Task: estimate the transition-state theory on ωB97M-V//r²SCAN+rVV10 result for the reaction O-WF5* + N2H4 → O-WF4(NHNH2)* + HF (co-reactant's ligand exchange; following O-H* + WF6 → O-WF5* + HF; the grafted W is bonded to one O of the surface) on α-cristobalite SiO2(101) terminated by 4.9 non-geminal single silanol groups per nm² (1.63 nm² cell) (remark: r2SCAN+rVV10 missed its lab check on barriers; a higher saddle may lie on the way; a lower path may exist).
Answer: log10 of the rate of crossing the barrier in s⁻¹ (from the gas at 1 Torr, per free site, 100 °C) -6.5, log10 of the rate of crossing the barrier in s⁻¹ (from the gas at 1 Torr, per free site, 200 °C) -5.6, log10 of the rate of crossing the barrier in s⁻¹ (from the gas at 1 Torr, per free site, 300 °C) -5.0, log10 of the rate of crossing the barrier in s⁻¹ (from the gas at 1 Torr, per free site, 400 °C) -4.5, log10 of the rate constant of crossing the barrier in s⁻¹ (from the adsorbed state, 100 °C) -5.6 and log10 of the rate constant of crossing the barrier in s⁻¹ (from the adsorbed state, 200 °C) -2.2